Computed values

| Crystal | Symmetry | System | Theory | Remark | Result |
|---|---|---|---|---|---|
| SrSi | No. 63 | - | DFT-LDA | - | DOS within ~0.2 eV of EF 0.387 states/eV per atom |
| hcp Re | - | pressure: 8 GPa | GGA-PBE | - | DOS within ~0.2 eV of EF 0.851 states/eV per atom; ⟨vF⟩ 5.503 10⁵ m/s |
| WMo3 | P2/m | - | DFT-LDA | - | DOS within ~0.2 eV of EF 0.584 states/eV per atom; ⟨vF⟩ 7.341 10⁵ m/s |
| L10 AuPd | No. 123 | - | rVV10 | doubtful | DOS within ~0.2 eV of EF 0.695 states/eV per atom |